Calculated properties

gaseous Ni(CO)3(py) (name: tricarbonyl(pyridine)nickel) was studied in G0W0@ωB97X-D3(BJ)//ωB97X-D3(BJ) (remark: not checked against measurements), where its ionisation energy of occupied level 13, counted from the highest, degenerate levels grouped equals 15.7 eV, its ionisation energy of occupied level 14, counted from the highest, degenerate levels grouped equals 16.8 eV, its ionisation energy of occupied level 15, counted from the highest, degenerate levels grouped equals 16.8 eV, its ionisation energy of occupied level 16, counted from the highest, degenerate levels grouped equals 18.3 eV, its ionisation energy of occupied level 17, counted from the highest, degenerate levels grouped equals 18.4 eV and its ionisation energy of occupied level 18, counted from the highest, degenerate levels grouped equals 18.6 eV. An O atom (bonded to 3 Ga; 3.00 Å from the defect) at an O vacancy (charge +2; the missing O was bonded to 3 Ga; nearest metals Ga at 2.3 Å, Ga at 2.3 Å, Ga at 2.5 Å, Ga at 3.1 Å and Ga at 3.1 Å) in non-crystalline Ga2O3 was studied in DFT-r2SCAN (remark: such values missed their lab check; a learned potential made the glass), where its NQCC C_Q for ¹⁷O equals 4.98 MHz and its η_Q equals 0.33. Within ωB97X-D3(BJ), the reactant complex of the gas-phase ligand exchange Sc(MeCp)3 + AlCl3 → Sc(MeCp)2Cl + Al(MeCp)Cl2 (singlet) is found to have a S_rel (298 K, 1 bar, separated reactants as zero) of -172.5 J/(mol K) and a q_Hirshfeld (first reactant fragment) of 0.43 e. a (V_O + 2H) defect near the interface of orthorhombic Hf0.5Zr0.5O2(100) on an amorphous SiO2 layer (1.9 Å into the amorphous SiO2 from interface 1) was studied in DFT-r2SCAN (remark: one site in one model; one charge is only metastable; the passivant doesn't stay bonded at the defect; the same calculation in HSE06 missed its lab check), where its trap level E_t(+2/+1) referenced to E_V of orthorhombic Hf0.5Zr0.5O2 equals 4.69 eV and its trap level E_t(0/-1) referenced to E_V of orthorhombic Hf0.5Zr0.5O2 equals 4.51 eV. Within DFT-r2SCAN, an extra La atom in amorphous ZrSiO4 (charge +3, mean over cells) (remark: not checked against measurements; a learned potential made the glass) is found to have a barrier to diffuse 10 Å from its lowest-energy site of 3.22 eV. Within LAK on r²SCAN geometries, V-doped 4H-SiC (P6₃mc, 3.0×10²¹ cm⁻³, 6.25% of Si sites substituted) (periodic array of neutral dopants, site beside 4 C (quasi-cubic), at the undoped r2SCAN lattice, no spin-orbit coupling) (remark: not checked against measurements; one dopant per cell can't show mixed charge states) is found to have a number of free carriers per dopant atom in the host bands of 0.00. gaseous SiMe3(CH2Ph) (name: (benzyl)trimethylsilane) was studied in binary-encounter-Bethe (BEB) theory on G0W0 levels//ωB97X-D3(BJ) (remark: not checked against measurements), where its electron kinetic energy at the ionisation cross-section peak (E_peak) equals 70 eV. Within HSE06 on r²SCAN geometries, a Zn atom (bonded to 5 O; 2.83 Å from the defect) at an O vacancy holding two H (charge +2; as one H on metal and a hydroxyl; the missing O was bonded to 1 Ga and 3 Zn; nearest metals Ga at 1.7 Å, Zn at 2.1 Å, Zn at 2.1 Å, Zn at 2.3 Å and Zn at 3.4 Å) in amorphous Ga-Zn mixed oxide with a molar Ga-to-Zn ratio of 1:5 (remark: such values missed their lab check; a learned potential made the glass) is found to have a C_Q(⁶⁷Zn) of -20.6 MHz. Randomly placed Al vacancies in Al3Y (P63/mmc) (6.2 per 100 lattice sites, or 8% of the Al sites) was studied in DFT-PBEsol, where its density of states at the Fermi level equals 0.43 states/(eV atom). The band of the Mo-Cl stretch of Cl bonded to Mo (mixed with the Hf-O stretch of O bonded to Hf and Mo; one mode per cell) at the reacting site before the step O-H* + O-MoO2Cl* → (O)2MoO2* + HCl (earlier: MoO2Cl2 binds at O-H and loses Cl as HCl) on hydroxylated monoclinic HfO2(-111), with 2.3 terminal OH and 2.3 bridging OH per nm² (1.3 nm² cell) was studied in DFT-PBEsol (remark: such values missed their lab check in r2SCAN+rVV10; other bonds also changed, which the equation doesn't show), where its wave number (harmonic) equals 402 cm-1. Within PBE0-D3(BJ)/SMD//B3LYP-D4, the aqueous cleavage of the Si-O bond of Si(OSiH3)F2-OSiH3 (a cluster model of SiO2) by H3PO4 (3 further explicit waters, etchant at 1 mol/L, associative path) (remark: this method missed its lab check) is found to have a ΔG(INT1, adduct) at 25 °C relative to separated reactants of 27.5 kJ mol⁻¹, a relative Gibbs energy of TS2 (hydrogen transfer, 25 °C, separated reactants as zero) of 47.4 kJ mol⁻¹, a second-intermediate free energy referenced to the free reactants (adduct, 25 °C) of 49.8 kJ mol⁻¹ and a relative free energy ΔG of the adduct INT3 at 25 °C with the separated reactants as reference of 54.8 kJ mol⁻¹. Within harmonic transition-state theory on optB88-vdW//rev-vdW-DF2, the reaction Ir(C2H4)2(Cp)* → Ir(cyclo[CCHCHCHCH])(C2H4)2* + H* on Ir(111) precovered with 5.6 NH per nm² (1.61 nm² cell) (remark: the same calculation in rev-vdW-DF2 missed its lab check on clean surfaces' barriers; counts from the reactant's rearranged layer; the search may have missed a lower arrangement of the layer; may be too fast, as any rise to the separated fragments isn't counted) is found to have a log10 of the reactive sticking probability at 300 °C, assuming no blocking by the layer of -1.9. Within harmonic transition-state theory on RPBE//rev-vdW-DF2, cyclo[C(CH3)(O)CHCCHCH]_ad + O_ad → cyclo[C(CH3)(O)CHCCCH]_ad + OH_ad on the (100) surface of Rh is found to have a log10 of the forward rate constant in site⁻¹ s⁻¹ at 200 °C and unit coverages of 0.9, a log10 of the forward rate constant in site⁻¹ s⁻¹ at 300 °C and unit coverages of 3.0, a log10 of the forward rate constant in site⁻¹ s⁻¹ at 400 °C and unit coverages of 4.4 and a log10 k_b (s⁻¹ per site, unit coverages) at 300 °C of 3.2. solid Ga(C4H10NO)(tBu)2 (C4H10NO has SMILES CNCCC[O-]) (molecular crystal, space group Pbcn, 8 formula units per primitive cell) was studied in r²SCAN+rVV10//rev-vdW-DF2 (remark: the same calculation in rev-vdW-DF2 missed its lab check on differences between like compounds), where its static sublimation energy without vibrational contributions equals 123.7 kJ mol⁻¹ and its approximate solid-to-gas enthalpy change at 298 K (static energy change − 2RT) equals 118.8 kJ mol⁻¹. Within r²SCAN on r²SCAN+rVV10 geometries, a surface Pt atom (bonded to H and 9 Pt; level with the adsorbate-free surface's top heavy atom; one of 5 alike) beside reacted SiH4 (split into SiH (on Pt) and 3 × H (on Pt)) on bare (111)-oriented platinum surface (coverage 0.94 per nm²) (remark: other products may be lower) is found to have a ground-state q_Bader(Pt) of -0.02 e, a Bader charge of Pt with the core hole (hole charge included) of 0.04 e and a full span of initial-state Pt 4f7/2 XPS shifts within the set of like atoms (highest − lowest) of 0.10 eV. Within DFT-r2SCAN, Li on Ba's site in rhombohedral BaTiO3 (R3m) is found to have a QTAIM charge of the Li atom with the defect in the +3 charge state of 0.93 e, a QTAIM charge of the Li atom with the defect in the +2 charge state of 0.92 e and a QTAIM charge of the Li atom with the defect in the -1 charge state of 0.92 e. Within DFT-r2SCAN, the carbon vacancy at the 90° Shockley partial dislocation core in C (Fd-3m) (Burgers vector 1/6⟨112⟩, line along ⟨110⟩, glide plane (111), core structure: glide set, with the double-period reconstruction, one defect per 10.1 Å of line) is found to have a core-centre distance of the minimum-energy site, charge 0 of 0.8 Å and a Voronoi excess volume, before segregation, of its most favourable core site at charge 0 of 3.4 %. a (001)-oriented SrTiO3/LaScO3 perovskite superlattice (1 and 1 cation planes in turn, stress-free) was studied in r²SCAN+rVV10 (remark: not checked against measurements), where its energy of formation from the perovskites, 0.5 SrTiO3 + 0.5 LaScO3 equals 92.9 meV per formula unit. A Fe atom occupying a N lattice site in N3Ta4 (I4/mmm) (vacancy-ordered rock-salt structure, the lowest of the inequivalent sites) was studied in optB86b-vdW on r²SCAN geometries (remark: not checked against measurements), where its defect formation energy of dissolved Fe, chemical potentials set by bulk Fe and N2 equals 5.60 eV. A Si vacancy neighboring a B atom occupying a Si lattice site in zinc-blende CSi (3C polytype, charge -1, spin 1, about Cs symmetry, nucleus: C with 3 Si at 1.84 to 1.85 Å, 3.4 Å from the atom with the most spin, mean of 2 alike) was studied in r²SCAN on HSE06 geometries (remark: the ground state is unsure; may be spin-contaminated), where its site spin magnetisation (Voronoi-cell integration) equals 0.682 electrons. Within DFT-PBEsol, the band of the symmetric N-C stretch of CH3 bonded to N (the lower in wavenumber of 2 such; one mode per cell) at the reacting site after the step SiMe2(NMe2)2 → SiMe2(NMe2)* + NMe2* on bare (0001) surface of α-Al2O3 (1.4 nm² cell) (remark: such values missed their lab check in r2SCAN+rVV10; other bonds also changed, which the equation doesn't show; the product may have lower forms) is found to have a wave number (harmonic) of 909 cm-1. a vertically stacked bilayer of ZrSSe over PtSe2 (ZrSSe ordered S-Zr-Se from below) at the midway point between AbC AbC and AbC BcA stacking (sites lettered from the bottom, anions in capitals, strained to a common lattice) was studied in rev-vdW-DF2 (remark: not checked against measurements), where its electrostatic potential offset between vacuum plateaus (top minus bottom) equals -90.1 mV. Within DFT-r2SCAN, a •N=Si2 center near the Si3N4 interface with polar GaN surfaces (5.3 Å into the amorphous Si3N4 from interface 1, the Ga face, (0001), of GaN against Si3N4) (remark: one site in one model; shallow levels aren't counted) is found to have a stable charge state at the VBM of GaN of 1 e and a most stable defect charge when the Fermi energy is at the bottom of the GaN conduction band of -1 e. Within PBEsol on HSE06 geometries, a Bi atom occupying an In lattice site in bixbyite In2O3 (charge +1, spin 1/2, on the In site with 6 O at a mean 2.19 Å, about C2 symmetry, nucleus: In with 6 O at 2.12 to 2.26 Å, 3.42 Å from the atom with the most spin, mean of 2 alike) (remark: the sign means little, as η is near 1) is found to have a C_Q(¹¹⁵In) of -83.0 MHz.